Computed values

monazite praseodymium phosphate by DFT-r2SCAN => average frequency weighted by the Pr partial VDOS 140 cm-1, average frequency weighted by the P partial VDOS 647 cm-1, average frequency weighted by the O partial VDOS 505 cm-1
trigonal ZnMgSeS [P3m1] by DFT-r2SCAN => average frequency weighted by the Mg partial VDOS 273 cm-1, average frequency weighted by the Zn partial VDOS 133 cm-1, average frequency weighted by the Se partial VDOS 149 cm-1, average frequency weighted by the S partial VDOS 240 cm-1
trigonal Mg$_{5}$SrSb$_{4}$ [P$\bar{3}$m1] by r2SCAN+rVV10 => average frequency weighted by the Sr partial VDOS 105 cm-1, average frequency weighted by the Mg partial VDOS 198 cm-1, average frequency weighted by the Sb partial VDOS 104 cm-1
M'-thulium tantalate by DFT-r2SCAN => average frequency weighted by the Tm partial VDOS 136 cm-1, average frequency weighted by the Ta partial VDOS 188 cm-1, average frequency weighted by the O partial VDOS 467 cm-1
ZrGeSe3S [Cmc21] by r2SCAN+rVV10 => average frequency weighted by the Zr partial VDOS 189 cm-1, average frequency weighted by the Ge partial VDOS 176 cm-1, average frequency weighted by the Se partial VDOS 150 cm-1, average frequency weighted by the S partial VDOS 246 cm-1
tetragonal AlZn$_{2}$AgSe$_{4}$ [I$\bar{4}$2m] by DFT-r2SCAN => average frequency weighted by the Ag partial VDOS 80 cm-1, average frequency weighted by the Zn partial VDOS 138 cm-1, average frequency weighted by the Al partial VDOS 314 cm-1, average frequency weighted by the Se partial VDOS 156 cm-1
Ag2ZnSnS4 [I-42m] by DFT-r2SCAN => average frequency weighted by the Ag partial VDOS 67 cm-1, average frequency weighted by the Zn partial VDOS 139 cm-1, average frequency weighted by the Sn partial VDOS 142 cm-1, average frequency weighted by the S partial VDOS 250 cm-1
orthorhombic NaHF$_{2}$ (sodium bifluoride) [Pnnm] by DFT-r2SCAN => average frequency weighted by the Na partial VDOS 198 cm-1, average frequency weighted by the H partial VDOS 1307 cm-1, average frequency weighted by the F partial VDOS 267 cm-1